Simulation summary

LDA gives perovskite SrTiO3 with 2 interstitial H and 1 Sr vacancy in 4 formula units (lowest arrangement found, stress-free, space group Cm, pseudocubic axes a ≤ b ≤ c, single domain at 0 K and fixed strain) (remark: the same calculation in r2SCAN+rVV10 missed its lab check; a very soft mode makes the permittivity uncertain along one axis; functionals disagree over twofold along one direction; the cell is polar, so this may be a frozen ferroelectric's response; omits the quantum motion that keeps real SrTiO3 non-polar) a mean static permittivity of 440, a static permittivity along a of 1260, a static permittivity along b of 33.2 and a static permittivity along c of 31.4.

PBEsol gives the tetragonal (P42/nmc) phase of HfO₂ doped with Zn on 9.38% of cation sites, with 4.69% of the O sites vacant for charge compensation (stress-free, one quasi-random Hf29Zn3O61 cell) (remark: the same calculation in r2SCAN+rVV10 missed its lab check; the tetragonal cell is distorted, and is tetragonal only on average) a mean static permittivity (at fixed strain) of 25.3, a lowest principal static permittivity (at fixed strain) of 22.7, a middle principal static permittivity (at fixed strain) of 25.8 and a highest principal static permittivity (at fixed strain) of 27.5.

LDA gives polar orthorhombic (Pca21) ZrO₂ with Sc on 3.12% of the cation sites and Nb on 3.12% of the cation sites (stress-free, one quasi-random Zr30ScNbO64 cell) a mean static permittivity (at fixed strain) of 24.9, a static permittivity along the long axis a (at fixed strain) of 21.6, a static permittivity along b (at fixed strain) of 27.2 and a static permittivity along the polar axis c (at fixed strain) of 25.9.

LDA predicts that Ce-doped t-Hf₀.₅Zr₀.₅O₂ (P42/nmc, 12.5% Ce on cation sites) (clamped to the polar phase's (111) plane at +2% biaxial strain, in its own lowest orientation, one quasi-random Hf14Zr14Ce4O64 cell) (remark: the same calculation in r2SCAN+rVV10 missed its lab check; the tetragonal cell is distorted, and is tetragonal only on average) has a mean static permittivity (at fixed strain) of 32.0, a static permittivity normal to the film (at fixed strain, with its fourfold axis at about 55° to the film's normal) of 28.8, a lowest principal static permittivity (at fixed strain) of 23.0, a middle principal static permittivity (at fixed strain) of 34.8 and a highest principal static permittivity (at fixed strain) of 38.1.

r2SCAN predicts that monoclinic (P21/c) ZrO2 with Mg on 6.25% of the cation sites and compensating vacancies on 3.12% of the O sites (stress-free, one quasi-random Zr30Mg2O62 cell) has a mean static permittivity (at fixed strain) of 19.2, a lowest principal static permittivity (at fixed strain) of 16.6, a middle principal static permittivity (at fixed strain) of 20.0 and a highest principal static permittivity (at fixed strain) of 20.9.

HSE06 gives Ce-doped t-HfO₂ (P42/nmc, 12.5% Ce on cation sites) (stress-free, one quasi-random Hf28Ce4O64 cell) (remark: the same calculation in r2SCAN+rVV10 missed its lab check; the tetragonal cell is distorted, and is tetragonal only on average) a mean static permittivity (at fixed strain) of 26.9, a lowest principal static permittivity (at fixed strain) of 23.5, a middle principal static permittivity (at fixed strain) of 27.4 and a highest principal static permittivity (at fixed strain) of 29.7.

HSE06 predicts that P42/nmc tetragonal ZrO₂ containing 12.5% yttrium and 6.25% tungsten on the metal sites (stress-free, one quasi-random Zr26Y4W2O64 cell) (remark: the same calculation in r2SCAN+rVV10 missed its lab check; the tetragonal cell is distorted, and is tetragonal only on average) has a mean static permittivity (at fixed strain) of 38.4, a lowest principal static permittivity (at fixed strain) of 22.8, a middle principal static permittivity (at fixed strain) of 41.1 and a highest principal static permittivity (at fixed strain) of 51.3.

r2SCAN gives polar orthorhombic (Pca21) Hf₀.₅Zr₀.₅O₂ with Ba on 3.12% of the cation sites and compensating vacancies on 1.56% of the O sites ((001) film at -2% biaxial strain, one quasi-random Zr16Hf15BaO63 cell) (remark: not checked against measurements) a mean static permittivity (at fixed strain) of 22.3, a static permittivity normal to the film (at fixed strain) of 24.7, a mean optical permittivity of 4.87, a static permittivity along the long axis a (at fixed strain) of 19.6, a static permittivity along b (at fixed strain) of 22.6 and a static permittivity along the polar axis c (at fixed strain) of 24.7.

r²SCAN+rVV10 with PBEsol's Born charges and ε∞ gives SrSnO₃ in its perovskite form ((001) film at +1% biaxial strain, space group Pnma, pseudocubic axes a ≤ b, single domain at 0 K and fixed strain) (remark: not checked against measurements) a mean static permittivity of 16.6, a static permittivity normal to the film of 15.8, a static permittivity along a of 16.9, a static permittivity along b of 16.9 and a static permittivity along c of 15.8.

r2SCAN gives polar orthorhombic (Pca21) ZrO₂ with Sc on 6.25% of the cation sites and Ta on 6.25% of the cation sites (stress-free, one quasi-random Zr28Sc2Ta2O64 cell) a mean static permittivity (at fixed strain) of 26.1, a static permittivity along the long axis a (at fixed strain) of 22.0, a static permittivity along b (at fixed strain) of 28.3 and a static permittivity along the polar axis c (at fixed strain) of 27.8.

r²SCAN+rVV10 with PBEsol's Born charges and ε∞ gives TiO₂ (anatase, 16 f.u.) with Al on 1 of the Ti sites and 1 Li in interstitial positions (lowest arrangement found, stress-free, space group C2, the ideal anatase cell's axes a ≤ b, single domain at 0 K and fixed strain) (remark: this method missed its lab check) a mean static permittivity of 45.5, a static permittivity along a of 54.2, a static permittivity along b of 54.2 and a static permittivity along c of 28.1.

LDA predicts that polar orthorhombic (Pca21) Hf₀.₅Zr₀.₅O₂ with Zn on 3.12% of the cation sites and compensating vacancies on 1.56% of the O sites ((001) film at +2% biaxial strain, one quasi-random Zr16Hf15ZnO63 cell) (remark: not checked against measurements) has a mean static permittivity (at fixed strain) of 24.8, a static permittivity normal to the film (at fixed strain) of 25.3, a mean optical permittivity of 5.28, a static permittivity along the long axis a (at fixed strain) of 21.3, a static permittivity along b (at fixed strain) of 27.7 and a static permittivity along the polar axis c (at fixed strain) of 25.3.

r2SCAN predicts that monoclinic (P21/c) ZrO2 with Si on 6.25% of the cation sites (clamped to the polar phase's (001) plane at +3% biaxial strain, in its own lowest orientation, one quasi-random Zr30Si2O64 cell) (remark: not checked against measurements) has a mean static permittivity (at fixed strain) of 19.8, a static permittivity normal to the film (at fixed strain, with its long axis in the film's plane and its twofold axis in the film's plane) of 21.2, a mean optical permittivity of 4.72, a lowest principal static permittivity (at fixed strain) of 17.1, a middle principal static permittivity (at fixed strain) of 20.7 and a highest principal static permittivity (at fixed strain) of 21.4.

PBEsol predicts that a (100) superlattice of rutile TiO2 and ZrO2 (2 and 1 cation planes in turn, stress-free, space group Pnn2, the ideal rutile cell's axes, single domain at 0 K and fixed strain) (remark: the same calculation in r2SCAN+rVV10 missed its lab check; the rutile cell can't hold a distortion that may lower it; the cell is polar, so this may be a frozen ferroelectric's response; undoped rutile TiO2 comes out much too soft) has a mean static permittivity of 58.0, a static permittivity normal to the layers of 58.6, a static permittivity along a of 58.6, a static permittivity along b of 65.0 and a static permittivity along c of 50.2.

LDA gives the tetragonal (P42/nmc) phase of ZrO₂ doped with Sb on 6.25% of cation sites, with 1.56% of the O sites vacant for charge compensation (stress-free, one quasi-random Zr30Sb2O63 cell) (remark: the same calculation in r2SCAN+rVV10 missed its lab check) a mean static permittivity (at fixed strain) of 39.5, a lowest principal static permittivity (at fixed strain) of 24.4, a middle principal static permittivity (at fixed strain) of 43.8 and a highest principal static permittivity (at fixed strain) of 50.3.

LDA gives P42/nmc tetragonal ZrO₂ containing 3.12% magnesium and 3.12% tungsten on the metal sites (stress-free, one quasi-random Zr30MgWO64 cell) (remark: the same calculation in r2SCAN+rVV10 missed its lab check) a mean static permittivity (at fixed strain) of 45.2, a lowest principal static permittivity (at fixed strain) of 22.7, a middle principal static permittivity (at fixed strain) of 53.1 and a highest principal static permittivity (at fixed strain) of 59.7.

LDA predicts that In-doped monoclinic HfO₂ (P21/c) with In on 18.8% of cation sites and charge-compensating vacancies on 4.69% of O sites (stress-free, one quasi-random Hf26In6O61 cell) has a mean static permittivity (at fixed strain) of 16.3, a lowest principal static permittivity (at fixed strain) of 14.0, a middle principal static permittivity (at fixed strain) of 16.8 and a highest principal static permittivity (at fixed strain) of 18.1.

r2SCAN gives Ga/Nb co-substituted Hf₀.₅Zr₀.₅O₂ (monoclinic, P21/c) with cation fractions of 12.5% and 12.5%, respectively (stress-free, one quasi-random Hf12Zr12Ga4Nb4O64 cell) a mean static permittivity (at fixed strain) of 20.9, a lowest principal static permittivity (at fixed strain) of 17.3, a middle principal static permittivity (at fixed strain) of 21.6 and a highest principal static permittivity (at fixed strain) of 23.8.

HSE06 gives polar orthorhombic (Pca21) HfO₂ with Sm on 18.8% of the cation sites and compensating vacancies on 4.69% of the O sites (stress-free, one quasi-random Hf26Sm6O61 cell) (remark: the polar phase is strongly distorted) a mean static permittivity (at fixed strain) of 24.4, a static permittivity along the long axis a (at fixed strain) of 20.8, a static permittivity along b (at fixed strain) of 23.8 and a static permittivity along the polar axis c (at fixed strain) of 28.5.

LDA predicts that rutile TiO2 with 2 Ga for Ti and 1 O vacancy in 8 formula units (lowest arrangement found, (101) film clamped to the lattice of SnO2, space group P1, the ideal rutile cell's axes, single domain at 0 K and fixed strain) (remark: the same calculation in r2SCAN+rVV10 missed its lab check; for one orientation of the dopants; the cell is polar, so this may be a frozen ferroelectric's response; undoped rutile TiO2 comes out much too soft) has a mean static permittivity of 72.2, a static permittivity normal to the film of 58.1, a static permittivity along a of 70.1, a static permittivity along b of 77.3 and a static permittivity along c of 69.1.

r²SCAN+rVV10 predicts that polar orthorhombic (Pca21) Hf₀.₅Zr₀.₅O₂ with Sc on 6.25% of the cation sites and compensating vacancies on 1.56% of the O sites ((111) film at +1% biaxial strain, one quasi-random Hf15Zr15Sc2O63 cell) (remark: not checked against measurements) has a mean static permittivity (at fixed strain) of 23.8, a static permittivity normal to the film (at fixed strain) of 22.8, a mean optical permittivity of 4.84, a static permittivity along the long axis a (at fixed strain) of 20.4, a static permittivity along b (at fixed strain) of 25.1 and a static permittivity along the polar axis c (at fixed strain) of 25.9.

PBEsol predicts that CaTiO₃ in its perovskite form ((001) film at -1% biaxial strain, space group Pm, pseudocubic axes a ≤ b, single domain at 0 K and fixed strain) (remark: the same calculation in r2SCAN+rVV10 missed its lab check; functionals disagree over twofold along one direction; functionals disagree on whether it's polar; the cell is polar, so this may be a frozen ferroelectric's response; r2SCAN+rVV10 overestimates undoped CaTiO3's permittivity) has a mean static permittivity of 136, a static permittivity normal to the film of 137, a static permittivity along a of 134, a static permittivity along b of 137 and a static permittivity along c of 137.

r2SCAN predicts that polar o-Hf₀.₅Zr₀.₅O₂ co-doped with cation-site Ga (6.25%) and anion-site F (3.12%) (stress-free, one quasi-random Hf15Zr15Ga2O62F2 cell) has a mean static permittivity (at fixed strain) of 23.6, a static permittivity along the long axis a (at fixed strain) of 20.3, a static permittivity along b (at fixed strain) of 25.4 and a static permittivity along the polar axis c (at fixed strain) of 25.2.

r2SCAN gives tetragonal (P42/nmc) HfO2 with Sc on 6.25% of the cation sites and compensating vacancies on 1.56% of the O sites (stress-free, one quasi-random Hf30Sc2O63 cell) (remark: the same calculation in r2SCAN+rVV10 missed its lab check; the tetragonal cell is distorted, and is tetragonal only on average; functionals disagree widely) a mean static permittivity (at fixed strain) of 34.1, a lowest principal static permittivity (at fixed strain) of 20.2, a middle principal static permittivity (at fixed strain) of 33.9 and a highest principal static permittivity (at fixed strain) of 48.2.